Calculated properties

According to DFT-PBEsol, a (112̄0)-oriented slab of SrNiSi₂ (about 10 Å thick (on the ordered crystal's own axes), with Ir for the outermost Ni) has an average distance from each atom to its closest neighbor of 2.520 Å, a distance between the outermost atomic planes of 8.508 Å and a distance from a substituent to the closest unsubstituted atom of the slab of 2.338 Å.